First-principles data

Neutral antisite carbon on the niobium sublattice (C_Nb) in TaNb₂C₃ in I4/mmm (30-atom supercell) was studied in DFT-PBEsol, where its average DOS within approximately ±0.4 eV of the Fermi level equals 0.298 states/eV per atom.
A neutral Cd vacancy (site 2 of 3) in Cd3Be3S5Se in P3m1 (36-atom cell) was studied in DFT-r2SCAN (remark: doubtful: the moment doesn't fit the electron count, so bands are partly filled on this k-mesh), where its total magnetization of the cell equals 0.956 μB and its maximum site-projected spin moment equals 0.232 μB.
An isolated sheet of alpha-MgCl₂ in R3̄m (1-layer) was studied in PBE+D3, where its electron affinity (EA) equals 2.3 eV.
Within DFT-PBEsol, an yttrium-on-zirconium substitution (Y_Zr) (8-fold site) in Zr₃GeO₈ in I4̄2m (1-in-6 replacement) is found to have a maximum site-projected spin moment of 0.066 μB.